Crystal & System & Method & Remark & Reaction energy ΔE for V_O (charge 0) + ½N2 → filled site (charge -1) with EF at the conduction band minimum (negative if favourable) [eV] & Reaction energy ΔE for V_O (charge +2) + ½N2 → filled site (charge -1) with EF at the conduction band minimum (negative if favourable) [eV] \\
\hline
one N atom replacing one O atom in a-InGaZnO4 cooled at a rate of 270 K ps⁻¹ & O site originally coordinated by two Ga at 1.90 and 2.04 Å and two In at 2.12 and 2.30 Å & HSE06 (relaxed in HSE06) & a learned potential made the glass; not checked against measurements, and a related check on crystals missed; one site in one model & 0.20 & 1.23 \\